[transition-state theory on r²SCAN+rVV10] GeO2 (amorphous), reaction Ge-O + H2O → Ge-OH + H-O of one molecule with one Ge-O bond, site selected as typical, Ge–O distance 1.75 Å, first shell of 4 O for the attacked Ge and 2 Ge for the leaving O, Ge–O–Ge = 132° (remark: not checked against measurements; a learned potential made the glass; other bonds change too; the attacked bond doesn't fully break; no tunnelling or back reaction): decadic logarithm of the kinetic prefactor in s⁻¹ with the zero-point vibrational term at 900 °C = 13.3
[transition-state theory on r²SCAN+rVV10] amorphous Si40O70 cell representing SiOₓ at x = 1.75, reaction Si-O + HF → Si-F + H-O of one molecule with one Si-O bond, one bond chosen for product stability, 1.63 Å long, coordination 4 O at the attacked Si and 2 Si at the leaving O, angle at that O 139° (remark: not checked against measurements; the glass is a bond-switching model; no tunnelling or back reaction): decadic logarithm of the kinetic prefactor in s⁻¹ with the zero-point vibrational term at 900 °C = 11.9
[transition-state theory on r²SCAN+rVV10] fluorosilicate glass (SiOF) with 7% F (modelled as Si36F8O68), reaction Si-O + H2O → Si-OH + H-O of one molecule with one Si-O bond, at one 1.62 Å bond picked as typical, with the attacked Si bonded to 4 O, and the leaving O to 2 Si at an angle of 135° to the bond (remark: not checked against measurements; the glass is a bond-switching model; no tunnelling or back reaction): decadic logarithm of the kinetic prefactor in s⁻¹ with the zero-point vibrational term at 25 °C = 13.0, log10 of the first-order rate constant in s⁻¹ at 400 °C for a molecule adjacent to the bond = -0.9, log₁₀ of the pseudo-first-order rate constant per bond in s⁻¹, in equilibrium with gas at 1 bar and 400 °C = -4.1, decadic logarithm of the kinetic prefactor in s⁻¹ with the zero-point vibrational term at 400 °C = 12.0, log10 of the first-order rate constant in s⁻¹ at 900 °C for a molecule adjacent to the bond = 4.3, log₁₀ of the pseudo-first-order rate constant per bond in s⁻¹, in equilibrium with gas at 1 bar and 900 °C = 0.1
[transition-state theory on r²SCAN+rVV10] amorphous Si44O66 cell representing SiOₓ at x = 1.5, reaction Si-Si + HF → Si-F + H-Si of one molecule with one Si-Si bond, at one 2.34 Å bond picked as typical, with the attacked Si bonded to 2 O and 2 Si, and the leaving Si to 4 Si at angles of 96°, 97° and 104° to the bond (remark: not checked against measurements; the glass is a bond-switching model; other bonds change too; no tunnelling or back reaction): decadic logarithm of the kinetic prefactor in s⁻¹ with the zero-point vibrational term at 25 °C = 15.3, log10 of the first-order rate constant in s⁻¹ at 400 °C for a molecule adjacent to the bond = 4.2, log₁₀ of the pseudo-first-order rate constant per bond in s⁻¹, in equilibrium with gas at 1 bar and 400 °C = -2.9, decadic logarithm of the kinetic prefactor in s⁻¹ with the zero-point vibrational term at 400 °C = 14.3, log10 of the first-order rate constant in s⁻¹ at 900 °C for a molecule adjacent to the bond = 8.3, log₁₀ of the pseudo-first-order rate constant per bond in s⁻¹, in equilibrium with gas at 1 bar and 900 °C = 1.0
[transition-state theory on r²SCAN+rVV10] carbon-doped oxide (SiCOH) with one CH3 per Si (amorphous Si22C22O33H66 model), reaction Si-O + HCl → Si-Cl + H-O of one molecule with one Si-O bond, for one representative 1.61 Å Si–O bond, attacked Si coordinated by 3 O and 1 C, leaving O by 2 Si, Si–O–Si angle 149° (remark: not checked against measurements; the glass is a bond-switching model; rough, as the saddle's unstable mode wasn't resolved; no tunnelling or back reaction): decadic logarithm of the kinetic prefactor in s⁻¹ with the zero-point vibrational term at 25 °C = 10.6, log10 of the first-order rate constant in s⁻¹ at 400 °C for a molecule adjacent to the bond = -2.0, log₁₀ of the pseudo-first-order rate constant per bond in s⁻¹, in equilibrium with gas at 1 bar and 400 °C = -5.4, decadic logarithm of the kinetic prefactor in s⁻¹ with the zero-point vibrational term at 400 °C = 11.2, log10 of the first-order rate constant in s⁻¹ at 900 °C for a molecule adjacent to the bond = 3.8, log₁₀ of the pseudo-first-order rate constant per bond in s⁻¹, in equilibrium with gas at 1 bar and 900 °C = -0.8
[transition-state theory on r²SCAN+rVV10] Si2N2O (amorphous), reaction Si-O + H2O → Si-OH + H-O of one molecule with one Si-O bond, scissile bond 1.67 Å, one site picked for low product energy, Si reaction center bound to 2 O and 2 N, departing O bound to 2 Si at 89° from the scissile bond (remark: not checked against measurements; a learned potential made the glass; the highest of 2 saddles; no tunnelling or back reaction): decadic logarithm of the kinetic prefactor in s⁻¹ with the zero-point vibrational term at 25 °C = 14.9, log10 of the first-order rate constant in s⁻¹ at 400 °C for a molecule adjacent to the bond = 4.3, log₁₀ of the pseudo-first-order rate constant per bond in s⁻¹, in equilibrium with gas at 1 bar and 400 °C = -5.2, decadic logarithm of the kinetic prefactor in s⁻¹ with the zero-point vibrational term at 400 °C = 14.0, log10 of the first-order rate constant in s⁻¹ at 900 °C for a molecule adjacent to the bond = 8.2, log₁₀ of the pseudo-first-order rate constant per bond in s⁻¹, in equilibrium with gas at 1 bar and 900 °C = -0.8
[transition-state theory on r²SCAN+rVV10] methylated silica glass (SiCOH) with three Si atoms for every two methyl groups (simulation cell Si27C18O45H54), reaction Si-O + HF → Si-F + H-O of one molecule with one Si-O bond, scissile bond 1.64 Å, one site picked for low product energy, Si reaction center bound to 3 O and 1 C, departing O bound to 2 Si at 134° from the scissile bond (remark: not checked against measurements; the glass is a bond-switching model; no tunnelling or back reaction): decadic logarithm of the kinetic prefactor in s⁻¹ with the zero-point vibrational term at 25 °C = 13.1, log10 of the first-order rate constant in s⁻¹ at 400 °C for a molecule adjacent to the bond = 3.7, log₁₀ of the pseudo-first-order rate constant per bond in s⁻¹, in equilibrium with gas at 1 bar and 400 °C = -0.2, decadic logarithm of the kinetic prefactor in s⁻¹ with the zero-point vibrational term at 400 °C = 12.4, log10 of the first-order rate constant in s⁻¹ at 900 °C for a molecule adjacent to the bond = 7.2, log₁₀ of the pseudo-first-order rate constant per bond in s⁻¹, in equilibrium with gas at 1 bar and 900 °C = 2.3
[transition-state theory on r²SCAN+rVV10] amorphous silicon oxycarbide with 9% C and no H (modelled as Si42C10O64), reaction Si-O + HCl → Si-Cl + H-O of one molecule with one Si-O bond, at one 1.68 Å bond picked for a low product, with the attacked Si bonded to 3 O and 1 C, and the leaving O to 2 Si at an angle of 125° to the bond (remark: not checked against measurements; the glass is a bond-switching model; no tunnelling or back reaction): decadic logarithm of the kinetic prefactor in s⁻¹ with the zero-point vibrational term at 25 °C = 12.4, log10 of the first-order rate constant in s⁻¹ at 400 °C for a molecule adjacent to the bond = 6.6, log₁₀ of the pseudo-first-order rate constant per bond in s⁻¹, in equilibrium with gas at 1 bar and 400 °C = 3.7, decadic logarithm of the kinetic prefactor in s⁻¹ with the zero-point vibrational term at 400 °C = 11.9, log10 of the first-order rate constant in s⁻¹ at 900 °C for a molecule adjacent to the bond = 8.7, log₁₀ of the pseudo-first-order rate constant per bond in s⁻¹, in equilibrium with gas at 1 bar and 900 °C = 4.6
[transition-state theory on r²SCAN+rVV10] Si32P4O74 model of phosphosilicate glass with one phosphorus atom per eight silicon atoms, reaction P=O + HF → P(F)-OH of one molecule with one P=O bond, at one 1.46 Å bond picked as typical, with the attacked P bonded to 4 O, and the double bond's O to 1 P (remark: not checked against measurements; the glass is a bond-switching model; no tunnelling or back reaction): decadic logarithm of the kinetic prefactor in s⁻¹ with the zero-point vibrational term at 25 °C = 12.4, log10 of the first-order rate constant in s⁻¹ at 400 °C for a molecule adjacent to the bond = 3.6, log₁₀ of the pseudo-first-order rate constant per bond in s⁻¹, in equilibrium with gas at 1 bar and 400 °C = 1.1, decadic logarithm of the kinetic prefactor in s⁻¹ with the zero-point vibrational term at 400 °C = 12.2, log10 of the first-order rate constant in s⁻¹ at 900 °C for a molecule adjacent to the bond = 7.2, log₁₀ of the pseudo-first-order rate constant per bond in s⁻¹, in equilibrium with gas at 1 bar and 900 °C = 3.0
[transition-state theory on r²SCAN+rVV10] Ta2O5 (amorphous), reaction Ta-O + H2 → Ta-H + H-O of one molecule with one Ta-O bond, site selected as typical, Ta–O distance 2.02 Å, first shell of 6 O for the attacked Ta and 2 Ta for the leaving O, Ta–O–Ta = 167° (remark: not checked against measurements; a learned potential made the glass; reducing the cations instead may be far more favourable; the attacked bond doesn't fully break; a higher saddle may lie on the way; no tunnelling or back reaction): decadic logarithm of the kinetic prefactor in s⁻¹ with the zero-point vibrational term at 25 °C = 9.5, decadic logarithm of the kinetic prefactor in s⁻¹ with the zero-point vibrational term at 400 °C = 10.2, decadic logarithm of the kinetic prefactor in s⁻¹ with the zero-point vibrational term at 900 °C = 10.3
[transition-state theory on r²SCAN+rVV10] Al3O3N (amorphous), reaction Al-N + H2O → Al-OH + H-N of one molecule with one Al-N bond, at one bond of length 1.87 Å chosen for a low saddle-point energy, nearest neighbours 3 O and 1 N for the attacked Al and 4 Al for the leaving N (at 87°, 116° and 129° relative to the bond) (remark: not checked against measurements; a learned potential made the glass; other bonds change too; includes the molecule's move from another atom, where it may react more easily; rough, as the saddle's unstable mode wasn't resolved; the attacked bond doesn't fully break; no tunnelling or back reaction): decadic logarithm of the kinetic prefactor in s⁻¹ with the zero-point vibrational term at 25 °C = 14.2, decadic logarithm of the kinetic prefactor in s⁻¹ with the zero-point vibrational term at 400 °C = 13.6, decadic logarithm of the kinetic prefactor in s⁻¹ with the zero-point vibrational term at 900 °C = 13.4
[transition-state theory on r²SCAN+rVV10] Al2O3 (amorphous), reaction Al-O + H2S → Al-SH + H-O of one molecule with one Al-O bond, one bond selected for low ETS, r = 1.77 Å, CN(attacked Al) = 4 O, CN(leaving O) = 3 Al, θ(Al–O–Al) = 91° and 138° relative to the bond (remark: not checked against measurements; a learned potential made the glass; other bonds change too; the attacked bond doesn't fully break; no tunnelling or back reaction): decadic logarithm of the kinetic prefactor in s⁻¹ with the zero-point vibrational term at 25 °C = 14.4, decadic logarithm of the kinetic prefactor in s⁻¹ with the zero-point vibrational term at 400 °C = 13.6, decadic logarithm of the kinetic prefactor in s⁻¹ with the zero-point vibrational term at 900 °C = 13.4